DFT results

| Compound | Case | Functional | Remark | Result |
|---|---|---|---|---|
| single oxygen vacancy near the interface between (100)-oriented orthorhombic Hf$_{0.5}$Zr$_{0.5}$O$_2$ and the amorphous SiO$_2$ beneath it | 3.0 Å into the orthorhombic Hf0.5Zr0.5O2 from interface 1 | HSE06 | one site in one model; a nearby site is lower; a lower state of another sort isn't counted; this method missed its lab check | position of the +2/+1 level above the valence-band top of orthorhombic Hf$_{0.5}$Zr$_{0.5}$O$_2$ 4.06 eV |
| amorphous In-Ga oxide (In:Ga = 1:5) | O atom (of a hydroxyl; neighbours Ga at 1.89 Å (which has 4 O), Ga at 2.00 Å (5 O); H at 0.967 Å; 0.97 Å from the defect) at interstitial H (charge +1; as a hydroxyl; nearest metals Ga at 2.5 Å, Ga at 2.5 Å, Ga at 2.7 Å, Ga at 2.8 Å and Ga at 3.1 Å), 1 eV broadening, energy scale calibrated to ZnO's measured peak | r2SCAN with half a core hole | not checked against measurements; a learned potential made the glass | oxygen K-edge photoabsorption cross section at peak 1 of 3 1.13 Mb; O K-edge XANES peak height (absolute cross section, 2nd of 3 peaks) 0.95 Mb; O K-edge XANES peak cross-section (peak 3 of 3) 0.81 Mb |